Simulation summary

a free-standing (001) film of 6 cation layers cut from monoclinic (P21/c) Hf0.5Zr0.5O2, Hf and Zr in alternate planes, 2×1 cell, bare, doped with 1 Ge for Hf per 53 Å² cell, dopants in the second cation layer at the face with the lower vacuum level before doping; one-shot HSE06 on r2SCAN+rVV10 orbitals and geometries (remark: not checked against measurements); solution energy (taking up rutile GeO2 and giving off monoclinic HfO2) 0.519 eV per Ge